First-principles data

When CsLiO in P4/nmm (gap: G0W0) is calculated with G₀W₀@r2SCAN, the theoretical minimum direct G0W0 band gap without excitonic effects is 3.92 eV. When CaSn3F12 in P-1 (gap: G0W0) is calculated with G₀W₀@r2SCAN, the theoretical minimum direct G0W0 band gap without excitonic effects is 7.17 eV.